{"formula": "Ba3Au3In6Si2Ge", "sg": "Fmm2", "xc": "WC", "remark": "doubtful: it includes the strain energy of another functional's geometry", "mixing enthalpy with respect to I4mm BaAuIn2Ge and I4mm BaAuIn2Si [meV/atom]": 0.090}